| Crystal | Symmetry | Theory | Result |
|---|---|---|---|
| ZrPd5Si | P4/mmm | r2SCAN | net moment 0.00 μB per atom |
| 1:2 ordered perovskite barium zinc tantalate | - | r2SCAN | electronic permittivity by r2SCAN 4.46 |
| Bi2NiO6 | P42/mnm | HSE06 | calculated band gap 0.44 eV |
| orthorhombic Er$_{2}$Co$_{2}$Sn | Immm | r2SCAN | energy of formation -0.39 eV per atom |
| rhombohedral Pb$_{3}$Si$_{2}$O$_{7}$ | R$\bar{3}$c | r2SCAN | bulk modulus 30 GPa |
| orthorhombic YWC$_{2}$ | Pnma | r2SCAN | bulk modulus 215 GPa |
| orthorhombic Hf$_{4}$NiGe$_{4}$ | Pnma | PBEsol | density 11.53 g/cm³; energy above competing phases 72 meV/atom; states at Fermi level 0.35 per eV per atom |
| tetragonal yttrium oxytelluride | I4/mmm | an optimally tuned hybrid (PBE-based, with a spin-orbit correction) | calculated excess of the least direct gap over the band gap, by the optimally tuned hybrid 1.13 eV |